{"compound": "CH3CHNCH3* → CH3CNCH3* + H* on Al/Ni-terminated NiAl(110)", "method": "rev-vdW-DF2", "r(C···H) of the scissile bond in the transition structure [Å]": 1.58, "rigid-slab imaginary frequency at the first-order saddle point, given as a positive number [cm⁻¹]": 752, "q_Bader(ads) at the TS [e]": -1.01, "E_ZPE(TS) − E_ZPE(IS) [eV]": -0.14}
{"compound": "CH adsorbate on Ni(111)", "method": "rev-vdW-DF2", "remark": "this method missed its lab check", "formation energy w.r.t. CH4(g) + H2(g) [eV]": 1.00}
{"compound": "amorphous HfSiO4 network", "system": "one N2 molecule, at one cell's lowest site, centred 2.59 Å from the nearest atom of the undisturbed glass, closest contact N to O 2.65 Å", "method": "r2SCAN on r2SCAN+rVV10 geometries", "remark": "not checked against measurements; a learned potential made the glass", "dissolution energy (referenced to the free gas, negative if favorable) [eV]": 0.27}
{"compound": "tin-doped tetragonal-phase ZrO2 (P42/nmc), doping level 6.25% of cation sites", "system": "stress-free, one quasi-random Zr30Sn2O64 cell", "method": "DFT-PBEsol", "remark": "not checked against measurements", "shortest cell edge in the pseudocubic setting [Å]": 5.071, "intermediate pseudocubic lattice parameter [Å]": 5.072, "largest pseudocubic lattice parameter [Å]": 5.192}
{"compound": "a-In-Zn-O (cation ratio In:Zn = 1:3)", "system": "Zn atom (bonded to 4 O at 1.92 to 2.01 Å), defect-free, quenched sample 3", "method": "DFT (r2SCAN)", "remark": "such values missed their lab check; a learned potential made the glass; the sign means little, as η is near 1", "⁶⁷Zn quadrupole coupling constant (C_Q) [MHz]": 13.8, "electric-field-gradient (EFG) asymmetry η": 0.92}
{"compound": "isolated slab with 6 metal-atom layers built from bulk P21/c Hf0.5Zr0.5O2 in the (-111) orientation", "system": "Hf and Zr in alternate planes, bare, doped with 1 Si for Hf per 44 Å² cell, dopants in the second cation layer", "method": "r2SCAN+rVV10", "remark": "not checked against measurements", "silicon doping energy ΔE for film + SiO2 (α-cristobalite) → doped film + HfO2 (monoclinic) [eV per Si]": 2.069, "change in vacuum-level discontinuity on dopant incorporation (surface near the dopants minus remote surface) [eV]": -0.40}
{"compound": "amorphous SiO2 with 4.1 OH per nm²", "system": "reaction O-[C4H12NSi]* + Zr(NMe2)4 → O-Zr(NMe2)3* + [C4H12NSi]NMe2 (Zr(NMe2)4 = tetrakis(dimethylamido)zirconium) at a full inhibitor layer of bis(dimethylamino)dimethylsilane (bound by SiMe2(NMe2)2 + H* → SiC4H12N* + C2H7N; 2.1 per nm²), 1.45 nm² cell, gas at 10 Pa", "method": "transition-state theory on r2SCAN+rVV10", "remark": "not checked against measurements; an unconfirmed saddle; one patch of a glass that a learned potential made; the slab has a lower form; with estimated vibrations", "log10(A / s⁻¹) for the reaction from the adsorbed state at 250 °C": 10.0, "log10(k/s⁻¹) from the adsorbed state at 250 °C": -8.3}
{"compound": "polar Pca2₁ phase of HfO2 with 6.25 cat.% Y and compensating vacancies on 1.56% of O sites", "system": "(111) film at 0% biaxial strain, one quasi-random Hf30Y2O63 cell", "method": "r2SCAN+rVV10", "remark": "not checked against measurements", "average clamped static dielectric constant": 21.0, "static dielectric constant normal to the film at fixed strain": 20.8, "one third of the trace of the optical dielectric tensor": 4.67, "static k value along the long a-axis at fixed strain": 18.6, "static dielectric tensor component ε_22 at constant strain": 22.4, "static dielectric constant parallel to the polarization axis c at constant strain": 22.1}
{"compound": "O dangling bond (backed by two Hf) with Cl in place of the O near the interface of amorphous HfO2 on monolayer WS2", "system": "1.4 Å into the amorphous HfO2 from interface 2", "method": "r2SCAN+rVV10", "remark": "one site in one model; shallow levels aren't counted", "charge state stable throughout the bandgap of single-layer WS2 [e]": 0.00}
{"compound": "monoclinic hafnia", "space_group": "P2_1/c", "system": "N_O defect, on the O site with 3 Hf neighbours at a mean 2.08 Å, net spin 0 μB at charge +5 and 1 μB at charge +4", "method": "DD-r2SCAN", "remark": "it has rearranged away from the named sites; an unsure charge correction", "configuration coordinate displacement ΔQ for the +5/+4 transition [amu^½ Å]": 2.80, "max. atomic displacement, +5/+4 [Å]": 0.24}
{"compound": "B adatom on Al/Rh-terminated RhAl(110)", "method": "rev-vdW-DF2", "closest B(ads)–Rh(surf) contact [Å]": 1.93, "closest B(ads)–Al(surf) contact [Å]": 2.49}
{"compound": "a free-standing (111) film of 5 cation layers cut from polar orthorhombic (Pca21) ZrO2", "system": "polar axis c, at +3% biaxial strain, bare", "method": "r2SCAN+rVV10", "remark": "not checked against measurements", "film-center polar displacement along the bulk polar direction divided by the bulk polar displacement [%]": 67, "mid-film cation–anion polar displacement (in-plane magnitude) [Å]": 0.165, "polar cation shift u_⊥ w.r.t. anions (film center, toward the + face) [Å]": 0.040}
{"compound": "pristine Si(001)(2×1)", "system": "band of the rock of SiH2 bonded to Si (mixed with the wag of SiH2 bonded to Si; one mode per cell) at the reacting site after the step Si2H6(g) → Si2H5* + H* (at the two atoms of one dimer (bare Si and bare Si)), 2.4 nm² cell", "method": "r2SCAN+rVV10", "remark": "the product may have lower forms", "weight of the assigned motion in the band [%]": 44}
{"compound": "amorphous In-Ga-Zn-O (In:Ga:Zn = 1:1:2)", "system": "Ga atom (bonded to 5 O at 1.93 to 2.00 Å), defect-free, quenched sample 1", "method": "HSE06 on r2SCAN geometries", "remark": "such values missed their lab check; a learned potential made the glass", "⁷¹Ga quadrupolar coupling constant C_Q [MHz]": 18.7}
{"compound": "a-Si3N4 with an areal density of 4.3 per nm² for NH2 and 4.3 per nm² for NH", "system": "tricarbonyl(trimethylenemethane)ruthenium adsorbed on a full inhibitor layer of butanoic acid (bound by nPrCOOH + NH2* → C4H7O2* + NH3; 4.3 per nm²), 1.16 nm² cell, gas at 10 Pa", "method": "transition-state theory on ωB97M-V//r2SCAN+rVV10", "remark": "not checked against measurements; one patch of a glass that a learned potential made; the slab has a lower form; with estimated vibrations", "log10 θ_eq of the intact molecule at 250 °C, neglecting reactions": -8.5}
{"compound": "zincblende GaN containing substitutional Zn (2.08 at.%, cation basis) and O (2.08 at.%, anion basis)", "system": "stress-free, one quasi-random Ga47ZnN47O cell", "method": "DFT (r2SCAN)", "remark": "not checked against measurements", "relative energy with respect to the wurtzite phase [meV per formula unit]": 14.2}
{"compound": "bare Ru(0001) surface", "system": "C atom (in C2H5Ga; bonded to 3 H and C) of reacted GaEt3 (split into C2H5Ga (on Ru) and 2 × C2H5 (on Ru)), coverage 0.99 per nm²", "method": "RPBE ΔSCF on r2SCAN+rVV10 geometries", "remark": "not checked against measurements; other products may be lower; the hole is probably overscreened in this small cell; a charge-transfer final state, so the main line may lie higher", "C 1s core-electron binding energy shift (ΔCEBE) from C bonded to 3 H and C in an isolated GaEt3 molecule, with the adsorbate-free slab's work function added [eV]": -0.61}
{"compound": "Ta(NtBu)(NEt2)3 adsorbed on bare InP(110)", "system": "coverage 0.51 per nm², intact", "method": "r2SCAN+rVV10", "shortest bond length between an N atom of the adsorbate and an In atom of the surface [Å]": 2.39, "largest change in Ta-N bond length on adsorption [Å]": 0.168, "largest change in C-N bond length on adsorption [Å]": 0.032, "largest change in C-H bond length on adsorption [Å]": -0.011}
{"compound": "threefold-coordinated Si atom bonded to two Si and one O, close to the interface of HfO2/SiO2 on Si(001)", "system": "0.5 Å into the Si from interface 4, the lower (001) face of Si against SiO2, total charge 0, reaction: Si-H + NH3 → Si-NH2 + H2", "method": "RPBE", "remark": "one path at one site in one model; the products have a lower arrangement; not checked against measurements", "energy of the transition state relative to the final state [eV]": 0.92, "reaction energy [eV]": 1.58}
{"compound": "tin–bismuth neutral-atom pair in isolation", "system": "lowest electronic state found, classical scattering by the repulsive part of the potential, by centre-of-mass energy", "method": "scalar-relativistic ωB97M-V", "remark": "not checked against measurements", "transport cross section at 100 eV [Å²]": 5.99, "transport cross section at 300 eV [Å²]": 3.98, "transport cross section at 1000 eV [Å²]": 2.33, "transport cross section at 3000 eV [Å²]": 1.30}
{"compound": "a-In-Ga-O (cation ratio In:Ga = 1:2)", "system": "Ga atom (bonded to 4 O at 1.83 to 1.89 Å) (the higher in coupling of 2 such), defect-free, quenched sample 1", "method": "r2SCAN with semicore states", "remark": "such values missed their lab check; a learned potential made the glass", "⁷¹Ga quadrupolar coupling constant C_Q [MHz]": 22.8}
{"compound": "oxygen vacancy containing a single hydrogen atom, low-density amorphous InGaZnO4, 5.53 g/cc", "system": "mean over 3 sites with 1 Ga + 2 Zn around the site", "method": "hybrid DFT (HSE06)", "remark": "a learned potential made the glass; not checked against measurements", "minimum barrier for a single hop converting M–H to hydroxyl, q = +1 [eV]": 1.30}
{"compound": "reaction of SiF3(Si(SiH3)3) with H2O in water to form SiF3(OH) and SiH(SiH3)3", "system": "undissociated molecules at 1 mol/L in pure water, no explicit solvent", "method": "PBE0-D3(BJ)/SMD//B3LYP-D4", "remark": "checked against only a few measurements", "change in Gibbs energy on reaction at 25 °C [kJ/mol]": -89.1}
{"compound": "aqueous cleavage of the Si-N bond of SiF3-NHSiH3 (a cluster model of silicon nitride) by acetic acid", "system": "3 further explicit waters, etchant at 1 mol/L, an alternative to the lowest path found, associative path", "method": "ωB97M-V/C-PCM//B3LYP-D4", "remark": "this method missed its lab check; rough, as a constrained structure stands in for a saddle; ωB97M-V's Si-N barriers are far below those from measured etch rates", "Gibbs energy of activation at 25 °C taken as the largest increase from the reactants or any preceding minimum [kJ/mol]": 55.5}
{"compound": "native copper oxide modeled as Cu2O(100) with 5.6 bridging OH nm⁻²", "system": "reaction OH* + H2 → H* + H2O, 1.43 nm² cell", "method": "HSE06-D3(BJ)//r2SCAN+rVV10", "remark": "r2SCAN+rVV10 missed its lab check on barriers", "transition-state energy relative to the adsorbed state [eV]": 1.07, "transition-state level, with the zero of energy at the separated reactants [eV]": 0.97}
{"compound": "hexagonal lanthana", "system": "Mn_La defect, net spin 2 μB at charge +2 and 3 μB at charge +1", "method": "HISS", "remark": "one charge is never the lowest (negative U); such values missed their lab check", "vertical luminescence energy for conduction-band electron capture, initial defect charge +2 [eV]": 2.57, "E_opt (vertical), electron photoionization to the conduction band from charge +1 [eV]": 5.77}
{"compound": "a regular As-As bond near the interface of Al2O3 on As-terminated In0.5Ga0.5As(001)", "system": "1.2 Å into the In0.5Ga0.5As from interface 1, the upper As-terminated (001) face of In0.5Ga0.5As against Al2O3, total charge +1, reaction: among the atoms of As-H-As, a step that breaks As-As and As-H and forms As-As, O-H and Al-O", "method": "DFT (r2SCAN)", "remark": "one path at one site in one model; a more direct path may be much lower; more than one step, with one saddle converged; not checked against measurements", "forward energy barrier [eV]": 2.33}
{"compound": "MoN", "space_group": "Pnma", "system": "Cu migration by the vacancy mechanism, on Mo's site, paired with a vacancy of Mo, axes b < c < a, rich limits set by the pure elements or spontaneous vacancies, ignoring other compounds", "method": "optB86b-vdW on r2SCAN geometries", "remark": "the same calculation in r2SCAN missed its lab check; the perfect host can distort, which makes this less sure; a structure wasn't relaxed in its final electronic state; diffusion in real samples may be far faster", "diffusion activation energy at the equilibrium vacancy concentration under Mo-rich conditions [eV]": 3.56, "diffusion activation energy at the equilibrium vacancy concentration under N-rich conditions [eV]": 2.48}
{"compound": "gas-phase protolysis Rh(Me-amd)(CO)2 + HCOOH → Rh(HCOO)(CO)2 + HMe-amd", "system": "HMe-amd: N,N'-dimethylacetamidine, Me-amd: N,N'-dimethylacetamidinate", "method": "ωB97X-D3(BJ)", "r(Rh–O) for the bond formed in the first product [Å]": 2.11, "Mayer bond order of the first product's new rhodium–oxygen bond": 0.84, "q_Rh (Hirshfeld, product 1) [e]": 0.28, "H-N distance (new bond, second product) [Å]": 1.00, "MBO(H–N) for the new bond in the second product": 0.97}
{"compound": "gas-phase reaction HfCp(NMe2)3 + HF → HfCpF(NMe2)2 + HNMe2", "method": "ωB97M-V//PBE0-D3(BJ)", "remark": "not checked against measurements; the reactants first form a complex; the barrier from the reactants' complex may be much higher", "Δ‡H (one step, 298 K, from separated reactants) [kJ/mol]": -51.0, "one-step Gibbs activation energy at 298 K and 1 bar with respect to the free reactants [kJ/mol]": -2, "one-step Gibbs activation energy at 500 K and 1 bar with respect to the free reactants [kJ/mol]": 31, "one-step Gibbs activation energy at 700 K and 1 bar with respect to the free reactants [kJ/mol]": 64}
{"compound": "amorphous In-Ga-Zn-O (In:Ga:Zn = 4:2:3)", "system": "O atom (neighbours Ga at 1.90 Å (which has 3 O), In at 2.07 Å (5 O), In at 2.33 Å (6 O), In at 2.40 Å (5 O); 2.42 Å from the defect) at an O vacancy (charge 0; the missing O was bonded to 2 In and 1 Ga; nearest metals Ga at 1.6 Å, In at 1.8 Å, In at 1.9 Å, In at 3.1 Å and Ga at 3.3 Å), 1 eV broadening, energy scale calibrated to ZnO's measured peak", "method": "LAK with a full core hole on r2SCAN geometries", "remark": "such values missed their lab check; a learned potential made the glass", "rising-edge energy at 0.25 Mb in the O K-edge absorption spectrum [eV]": 531.59, "intensity-weighted mean energy of the O K-edge absorption (528–548 eV) [eV]": 538.27, "O K-edge XANES peak energy (peak 1 of 3) [eV]": 533.1, "energy of the 2nd of 3 maxima in the oxygen K-edge X-ray absorption spectrum [eV]": 536.5, "oxygen K-edge NEXAFS peak position (3rd peak out of 3) [eV]": 544.3}
{"compound": "Fd-3m Ge_(1−x)C_x with x = 1.56% (6.8×10²⁰ substitutional C atoms per cm³)", "system": "periodic array of neutral dopants, at the undoped r2SCAN lattice, no spin-orbit coupling, conduction band edge taken at L", "method": "HSE06 on r2SCAN geometries", "remark": "not checked against measurements", "number of mobile carriers per dopant in the bands of the host": 0.00}